When AuVS2 [No. 166] is calculated with SevenNet-l3i5 (machine-learned potential), the lowest optical phonon at the zone centre (negative if imaginary) is 62.18 cm⁻¹.
We ran HSE06 on YNiSi [No. 129] and found that its lowest optical phonon at the zone centre (negative if imaginary) is 65.21 cm⁻¹.
When CuZn6 [No. 225] is calculated with PET-MAD-S 1.6 (machine-learned potential), the lowest optical phonon at the zone centre (negative if imaginary) is 58.62 cm⁻¹.
We ran HSE06 on TaVWRu [No. 99] (-4.5% strain applied along the [110] axis) and found that its lowest optical phonon at the zone centre (negative if imaginary) is 91.60 cm⁻¹.
When KNa2Au3BiSb [No. 160] is calculated with WC, the lowest optical phonon at the zone centre (negative if imaginary) is 41.67 cm⁻¹.
We ran r²SCAN on HgMg4Se2Te3 [No. 160] and found that its lowest optical phonon at the zone centre (negative if imaginary) is 19.66 cm⁻¹.
When TaAl2W3 [No. 123] is calculated with PET-OMat-S (machine-learned potential), the lowest optical phonon at the zone centre (negative if imaginary) is 87.43 cm⁻¹.
We ran Stillinger-Weber (force field) on Hg2Zn3S2Te3 [Imm2] (+2% uniaxial strain along [100], other dimensions held) and found that its lowest optical phonon at the zone centre (negative if imaginary) is 38.86 cm⁻¹.
We ran PBEsol on RbBe2F5 [No. 5] and found that its lowest optical phonon at the zone centre (negative if imaginary) is 47.19 cm⁻¹, its mean electronic relative permittivity is 1.883 and its long-wavelength refractive index (mean over directions) is 1.372. Experiment gives RbBe2F5 (phase not stated) a refractive index of 1.332 (mean index).
When Pb3HgS3Te [No. 25] is calculated with PBEsol, the lowest optical phonon at the zone centre (negative if imaginary) is 17.34 cm⁻¹.
We ran r²SCAN on ilmenite-type zinc metagermanate [No. 148] (+1.2% (0001) biaxial strain) and found that its lowest optical phonon at the zone centre (negative if imaginary) is 128.7 cm⁻¹, its mean electronic relative permittivity is 4.071, its long-wavelength refractive index (mean over directions) is 2.018 and its birefringence (extraordinary less ordinary index) is -0.061.
We ran MACE-MPA-0 (machine-learned potential) on CdPtSn2O6 [Cmmm] (-0.75% uniaxial strain along [001]) and found that its lowest optical phonon at the zone centre (negative if imaginary) is 54.04 cm⁻¹.